| Formula | System | Theory | Remark | Result |
|---|---|---|---|---|
| β-Ga2O3 (C2/m) with W on 1.67% of the Ga sites (6.3×10²⁰ cm⁻³) | periodic array of neutral dopants, site beside 6 O, at the undoped r2SCAN lattice, site symmetry m | r²SCAN | not checked against measurements | mean linear lattice strain if the cell were freed 0.183 %; lattice strain along a if the cell were freed 0.190 %; lattice strain along b if the cell were freed 0.244 %; lattice strain normal to a and b if the cell were freed 0.113 %; linear lattice strain per dopant density 2.88 Å³; computed change in the band gap from the dopants' lattice strain alone -0.042 eV |
| Ge-site-doped SiGe (F-43m) with 7.3×10²⁰ Sn atoms per cm³ (3.12% of that sublattice) | long-range-ordered alloy, regularly spaced neutral dopants, constrained to the pristine r2SCAN cell | r²SCAN | not checked against measurements | mean linear lattice strain if the cell were freed 0.259 %; linear lattice strain per dopant density 3.54 Å³; computed change in the band gap from the dopants' lattice strain alone 0.012 eV |
| cubic SiC (3C, F-43m) with 3.7% of the silicon atoms replaced by antimony (1.8×10²¹ cm⁻³) | periodic dopants in the neutral charge state, lattice vectors of the r2SCAN-relaxed undoped host | r²SCAN | not checked against measurements | mean linear lattice strain if the cell were freed 0.538 %; linear lattice strain per dopant density 3.00 Å³; computed change in the band gap from the dopants' lattice strain alone 0.010 eV |
| Si (Fd-3m) with Ge on 0.463% of the Si sites (2.3×10²⁰ cm⁻³) | periodic array of neutral dopants, at the undoped r2SCAN lattice | r²SCAN | the relaxation didn't fully converge | mean linear lattice strain if the cell were freed 0.018 %; linear lattice strain per dopant density 0.76 Å³ |
| P42/mnm phase of SnO2 containing 1.1×10²¹ niobium atoms per cm³ in place of 4.17% of its tin atoms | periodic dopants in the neutral charge state, lattice vectors of the r2SCAN-relaxed undoped host | r²SCAN | not checked against measurements | mean linear lattice strain if the cell were freed 0.043 %; lattice strain along c if the cell were freed 0.169 %; lattice strain perpendicular to c if the cell were freed -0.020 %; linear lattice strain per dopant density 0.37 Å³; computed change in the band gap from the dopants' lattice strain alone -0.020 eV |
| Si-site-doped SiGe (F-43m) with 7.3×10²⁰ Bi atoms per cm³ (3.12% of that sublattice) | long-range-ordered alloy, regularly spaced neutral dopants, constrained to the pristine r2SCAN cell | r²SCAN | not checked against measurements | mean linear lattice strain if the cell were freed 0.386 %; linear lattice strain per dopant density 5.27 Å³; computed change in the band gap from the dopants' lattice strain alone 0.018 eV |
| Ga-substituted Si3Ge (P-4m2, 3.12% of Ge atoms replaced, dopant density 3.8×10²⁰ cm⁻³) | long-range-ordered alloy, regularly spaced neutral dopants, constrained to the pristine r2SCAN cell | r²SCAN | not checked against measurements | mean linear lattice strain if the cell were freed 0.006 %; lattice strain along c if the cell were freed 0.042 %; lattice strain perpendicular to c if the cell were freed -0.012 %; linear lattice strain per dopant density 0.15 Å³; computed change in the band gap from the dopants' lattice strain alone -0.002 eV |
| InP (F-43m) with O on 6.25% of the P sites (1.2×10²¹ cm⁻³) | periodic array of neutral dopants, at the undoped r2SCAN+rVV10 lattice | r²SCAN | not checked against measurements | mean linear lattice strain if the cell were freed -0.729 %; linear lattice strain per dopant density -5.95 Å³; computed change in the band gap from the dopants' lattice strain alone 0.128 eV |